Simulation summary

compound  space group  method  energy at which direct absorption first reaches 1 per micrometre [eV]  calculated absorption onset relative to the band gap [eV]  energy at which direct absorption first reaches 10 per micrometre [eV]  direct contribution to the absorption coefficient at 589 nm [per μm]  photovoltaic efficiency limit of a 0.5 μm film from direct optical transitions [%]
C16H12N2S3  P-1  r²SCAN+rVV10 shifted to the HSE06 gap  4.28  0.09  4.52  0.00  0.0
Al$_2$AmCmO$_6$  Imm2, no. 44  r²SCAN shifted to the HSE06 gap  3.15  0.39  3.24  0.00  2.6
CaInGaO4  Cmcm  r²SCAN shifted to the HSE06 gap  3.26  0.14  4.32  0.00  2.3
C$_{12}$H$_{32}$CaO$_{19}$  C2, no. 5  r²SCAN+rVV10 shifted to the HSE06 gap  6.57  0.08  7.75  0.00  0.0
Tl$_2$Ge$_2$S$_5$  C2/c, no. 15  r²SCAN+rVV10 shifted to the HSE06 gap  3.00  0.23  3.31  0.00  4.3
MgK$_6$S$_4$  P6$_3$mc, no. 186  r²SCAN+rVV10 shifted to the HSE06 gap  3.44  0.07  4.02  0.00  1.5
TiFeZnLaO$_6$  Pc, no. 7  r²SCAN+U shifted to the HSE06 gap  3.85  0.05  4.28  0.00  0.2
beta-Mo$_3$Gd$_2$O$_{12}$  P$\bar{4}$2$_1$m, no. 113  r²SCAN shifted to the HSE06 gap  5.25  0.16  5.57  0.00  0.0
In$_2$Mg$_2$NaCl$_7$  C2/m, no. 12  r²SCAN+rVV10 shifted to the HSE06 gap  4.25  0.08  4.33  0.00  0.0
VBiKCl$_6$  P$\bar{3}$1c, no. 163  r²SCAN+U+rVV10 shifted to the HSE06 gap  3.31  0.16  3.72  0.00  1.9
Tl(NO$_3$)$_3$·3H$_2$O  R$\bar{3}$, no. 148  r²SCAN+rVV10 shifted to the HSE06 gap  4.47  0.31  5.70  0.00  0.0
NaClO$_2$F$_2$  Cmcm, no. 63  r²SCAN shifted to the HSE06 gap  5.00  0.02  5.03  0.00  0.0